Computed values

Calculations on an AlIn₂Zr₃(110) slab (P4/mmm) (8.7 Å thick film) with BEEF-vdW yield a work function of 4.0 eV.
With GGA-PBEsol, we obtain for Ba3ScAlBi4 (Cm) a volume of 36 Å³ per atom.
With r²SCAN+D3(BJ), we obtain for RhAg₂Cl₆ (R-3) a theoretical band gap of 0.0 eV.
With GGA-PBEsol, we obtain for ZrLaSbO₆ (P312) a volume of 14 Å³ per atom.
With PET-OMat-S (machine-learned potential), we obtain for a Na₂KP(100) slab (Pmmn) (14.7 Å thick film) a surface energy of 0.4 J/m².
With HSE, we obtain for a Sn₂In₂Ag₅(001) slab (P-1) (11.2 Å thick film) (remark: doubtful) a work function of 4.0 eV.
With rev-vdW-DF2, we obtain for a Cu₄Ag(001) slab (C2/m) (8.2 Å thick film) (remark: doubtful: it includes the strain energy of another functional's geometry) a surface energy of 1.8 J/m².
Calculations on the (311) surface of Cr (Im-3m) (11.5 Å film) with r²SCAN+rVV10 yield a surface energy of 4.2 J/m². Experimentally, Cr (Im-3m) has a mean surface energy of 2.3 J/m² (solid-vapor, at the melting point).
With PET-OMAD-S+D3(BJ) (machine-learned potential), we obtain for a nanosheet of Sb₂Te₃ (P-3m1) (1 layer thick) a cleavage energy of 0.7 J/m².
Calculations on a W₅Nb₄(100) slab (I4/mmm) (9.6 Å thick film) with GGA-PBEsol yield a work function of 4.1 eV.
Calculations on IrPdGe2 (Pmn21) with r²SCAN yield a volume of 16 Å³ per atom.
With WC, we obtain for the (001) surface of K2MoO2S2 (C2/c) (4.1 Å film) an electron affinity of 2.8 eV.
Calculations on a neutral Ag-on-Al antisite defect (Ag_Al) (next to 8 Al and 4 Ti) in Al₉CuAgTi (P4mm) (supercell size: 24 atoms, reference: pure elements) with r²SCAN+SOC yield a formation energy of 0.7 eV.
With mBEEF, we obtain for a neutral Al vacancy (site 2 of 4) in AgAl7 (R-3m) (32-atom cell, Ag-rich) (remark: doubtful: it includes the strain energy of another functional's geometry) a formation energy of 0.8 eV.
With r²SCAN, we obtain for a Cs substitutional on Ba (Cs_Ba) in IrBa₂O₄ (I4/mmm) (doped with 25% cesium) a lattice constant a of 3.999 Å, a lattice constant c of 13.74 Å, a mean distance from the doped site to its 9 nearest neighbours of 2.918 Å and a change in volume per atom of 2.308 %.
Calculations on AcNaPo₂ (R-3m) with SCAN (remark: doubtful: it includes the strain energy of another functional's geometry) yield a formation energy of -1.2 eV per atom.